Al5Si [P-62m]; r2SCAN; C_abs/V of a small sphere in water (400–700 nm): 1.7 μm²/μm³; C_abs/V of a small sphere in water (700–1350 nm): 0.55 μm²/μm³
Sr2Pd3Sb2 [C2/m]; r2SCAN; C_abs/V of a small sphere in water (400–700 nm): 20 μm²/μm³; C_abs/V of a small sphere in water (700–1350 nm): 7.1 μm²/μm³
CuBi [Pmma]; r2SCAN+rVV10; C_abs/V of a small sphere in water (400–700 nm): 12 μm²/μm³; C_abs/V of a small sphere in water (700–1350 nm): 3.8 μm²/μm³
Ir4Ga8B [I41/acd]; r2SCAN; C_abs/V of a small sphere in water (400–700 nm): 7.7 μm²/μm³; C_abs/V of a small sphere in water (700–1350 nm): 2.9 μm²/μm³
tetragonal CaRhGa3 [#107]; r2SCAN; C_abs/V of a small sphere in water (400–700 nm): 25 μm²/μm³; C_abs/V of a small sphere in water (700–1350 nm): 3.6 μm²/μm³
SrRh3BAs [Cmcm]; r2SCAN; C_abs/V of a small sphere in water (400–700 nm): 17 μm²/μm³; C_abs/V of a small sphere in water (700–1350 nm): 5.1 μm²/μm³
Ni2Ga [P-3m1]; r2SCAN; C_abs/V of a small sphere in water (400–700 nm): 26 μm²/μm³; C_abs/V of a small sphere in water (700–1350 nm): 5.4 μm²/μm³
rhombohedral Sb3Se2 [#166]; r2SCAN+rVV10; C_abs/V of a small sphere in water (400–700 nm): 8.2 μm²/μm³; C_abs/V of a small sphere in water (700–1350 nm): 5.4 μm²/μm³
tetragonal Ca2Ir3ZnAl4 [#115]; r2SCAN; C_abs/V of a small sphere in water (400–700 nm): 20 μm²/μm³; C_abs/V of a small sphere in water (700–1350 nm): 4.3 μm²/μm³
tetragonal LaNi2As2 [#139]; r2SCAN; C_abs/V of a small sphere in water (400–700 nm): 21 μm²/μm³; C_abs/V of a small sphere in water (700–1350 nm): 6.0 μm²/μm³
orthorhombic LaNi2Cu10 [#69]; r2SCAN; C_abs/V of a small sphere in water (400–700 nm): 18 μm²/μm³; C_abs/V of a small sphere in water (700–1350 nm): 4.3 μm²/μm³
hexagonal Mg2RhSi [#194]; r2SCAN; C_abs/V of a small sphere in water (400–700 nm): 21 μm²/μm³; C_abs/V of a small sphere in water (700–1350 nm): 4.1 μm²/μm³
YMg2GaGe2 [Pmc21]; r2SCAN; C_abs/V of a small sphere in water (400–700 nm): 11 μm²/μm³; C_abs/V of a small sphere in water (700–1350 nm): 4.7 μm²/μm³
tetragonal ordered Sr0.5Ca2.5Cd2 [#123]; r2SCAN; C_abs/V of a small sphere in water (400–700 nm): 43 μm²/μm³; C_abs/V of a small sphere in water (700–1350 nm): 6.9 μm²/μm³
tetragonal InGa2Se4 [#111]; r2SCAN+rVV10; C_abs/V of a small sphere in water (400–700 nm): 2.8 μm²/μm³; C_abs/V of a small sphere in water (700–1350 nm): 21 μm²/μm³
tetragonal HfNiP2 [#129]; r2SCAN; C_abs/V of a small sphere in water (400–700 nm): 14 μm²/μm³; C_abs/V of a small sphere in water (700–1350 nm): 4.2 μm²/μm³
orthorhombic Rh3PdGa4 [#47]; r2SCAN; C_abs/V of a small sphere in water (400–700 nm): 19 μm²/μm³; C_abs/V of a small sphere in water (700–1350 nm): 7.1 μm²/μm³
tetragonal PdPtBi4 [#123]; r2SCAN+rVV10; C_abs/V of a small sphere in water (400–700 nm): 15 μm²/μm³; C_abs/V of a small sphere in water (700–1350 nm): 5.0 μm²/μm³
Co2SiP [P21/c]; r2SCAN; C_abs/V of a small sphere in water (400–700 nm): 12 μm²/μm³; C_abs/V of a small sphere in water (700–1350 nm): 3.0 μm²/μm³
tetragonal Pd12InSb3 [#123]; r2SCAN; C_abs/V of a small sphere in water (400–700 nm): 14 μm²/μm³; C_abs/V of a small sphere in water (700–1350 nm): 3.1 μm²/μm³
rhombohedral Ca2Pd3P [#166]; r2SCAN; C_abs/V of a small sphere in water (400–700 nm): 27 μm²/μm³; C_abs/V of a small sphere in water (700–1350 nm): 6.1 μm²/μm³
rhombohedral Mg2Zr2Zn15 [#166]; r2SCAN; C_abs/V of a small sphere in water (400–700 nm): 8.8 μm²/μm³; C_abs/V of a small sphere in water (700–1350 nm): 4.0 μm²/μm³
rhombohedral Mg3Rh2Sn2 [#166]; r2SCAN; C_abs/V of a small sphere in water (400–700 nm): 21 μm²/μm³; C_abs/V of a small sphere in water (700–1350 nm): 5.4 μm²/μm³
orthorhombic Y2RuIrGa4 [#38]; r2SCAN; C_abs/V of a small sphere in water (400–700 nm): 19 μm²/μm³; C_abs/V of a small sphere in water (700–1350 nm): 6.1 μm²/μm³